Simulation summary

## H-decorated O vacancy near the interface of amorphous HfO2 on amorphous InGaZn4O7, 0.9 angstroms inside the InGaZn4O7 (amorphous) from interface 2
hybrid DFT (HSE06) results
remark: one site in one model; one charge is only metastable; the glass itself may hold the carrier; the passivant doesn't stay bonded at the defect; a nearby site is lower; a lower state of another sort isn't counted; includes a wider rearrangement of the stack; this method missed its lab check
(+2/+1) charge transition level above the a-InGaZn4O7 VBM: 2.72 eV

## interstitial-type H defect near the boundary of non-crystalline Al2O3 on non-crystalline InGaZn4O7, amorphous Al2O3 layer, 4.0 Å away from interface 1, bonded to 1 oxygen when the charge is +1 and to 2 aluminum when it is -1
hybrid DFT (HSE06) results
remark: one site in one model; one charge is only metastable; this method missed its lab check
(+1/-1) charge transition level above the a-InGaZn4O7 VBM: 3.75 eV
trap depth below the conduction band of amorphous InGaZn4O7, +1/-1 transition: -1.28 eV
(+1/-1) charge transition level above the a-Al2O3 VBM: 3.83 eV
trap depth below the conduction band of amorphous Al2O3, +1/-1 transition: 1.61 eV